Calculated properties

compound & symmetry & system & functional & remark & electric quadrupole coupling constant of strontium-87 [MHz] \\
\hline
monoclinic hafnia & #14 & V$_\text{O}$–Sr$_\text{Hf}$, charge +1, spin 1/2, on the O site with 3 Hf at a mean 2.08 Å, about C1 symmetry, nucleus: Sr with 7 O at 2.29 to 3.08 Å, part of the defect, 2.34 Å from the atom with the most spin & PBEsol on HSE06 geometries & this charge is never the stable one; the sign means little, as η is near 1 & 122 \\